Calculated properties

## Si₂H₆ adsorbed on the bare a-InGaZnO₄ surface (a = amorphous), coverage 0.86 per nm², reacted: split into SiOH3 (with O from the surface, unbound) and SiH3 (on O), 1 Si-Si bond opened
r2SCAN+rVV10 results
remark: not checked against measurements; one small patch, and a learned potential made the glass; other products may be lower
energy change on reactive adsorption of the gas-phase molecule (negative if exothermic): -2.55 eV

## β-Ga₂O₃:Cl (C2/m) with [Cl] = 1.6×10²¹ cm⁻³ (2.78% of the O sites), dopants: neutral and periodic, site neighbors: 3 Ga (1 tetrahedral), lattice: undoped r2SCAN, site symmetry: m, SOC: off
TASK on r2SCAN geometries results
remark: the same calculation in HSE06 missed its lab check
band-filling shift of the absorption edge for as many electrons in the rigid bands of the dopant-free host: 1.293 eV
m*_e,opt of the undoped host in the RBA at matched carrier density: 0.492 mₑ
unscreened intraband plasma energy ħω_p of the dopant-free host with the Fermi level rigidly shifted to the same electron density: 2.11 eV

## CH₂CCH(ads) on Ir(111)
optB88-vdW//rev-vdW-DF2 results
remark: the same calculation in rev-vdW-DF2 missed its lab check
ΔE_f [CH₄(g)/H₂(g) reference]: 2.50 eV

## NbRuB in Pmma, no. 51, structure optimized with r2SCAN, axes chosen so that a > c > b
r2SCAN with spin–orbit coupling results
areal ballistic conductance for transport normal to the (111) plane: 0.662 ×10¹⁵ S/m²

## defective SrTiO₃ in the perovskite structure with 1 O vacancy and 1 Ti-site Sr per 8 f.u., most stable configuration found, fully relaxed, P1 symmetry, pseudocubic a ≤ b ≤ c, clamped single-domain values at 0 K
r2SCAN+rVV10 with PBEsol's Born charges and ε∞ results
remark: this method missed its lab check; seems to include a switch that may be irreversible; the cell is polar, so this may be a frozen ferroelectric's response; omits the quantum motion that keeps real SrTiO3 non-polar
effective dielectric constant along the b axis over a ±1 MV/cm field range: 211
induced polarisation along the b axis at 1 MV/cm, in the stiffer sense: 4.62 μC/cm²
stored energy density U under an electric field of 1 MV/cm in the less polarizable sense along b: 2.15 J/cm³
induced polarization ΔP at E = 1 MV/cm in the more polarizable sense of b: 32.64 μC/cm²
stored energy density at 1 MV/cm along the b axis for the softer field polarity: 5.27 J/cm³

## monoclinic HfO₂, point defect C(O), 3-fold Hf-coordinated O site, mean distance 2.08 Å, total magnetic moment 1 μB for q = +5 and 0 μB for q = +4
r²SCAN results
remark: it has rearranged away from the named sites; one charge is never the lowest (negative U); from an extrapolated curve; such values missed their lab check
Franck–Condon energy E_FC in final charge state +5, from the ground-state geometry of initial charge state +4: 2.88 eV

## CH₃NH₂* → CH₃* + NH₂* on Al/Ni-terminated NiAl(110)
RPBE//rev-vdW-DF2 results
remark: not checked against measurements
energy of reaction with all species adsorbed separately: 0.64 eV

## CoSi in P2₁3, no. 198, unsupported 0.88-nm-thick nanosheet with (100) faces, made, 16 atomic layers, both surfaces Co/Si-terminated and cleaved 0.87 Å above the next Co/Si layer
RPBE on rescaled r2SCAN geometries results
remark: functionals differ widely on its moments
electronic density of states at the Fermi energy, N(E_F): 0.779 states/(eV atom)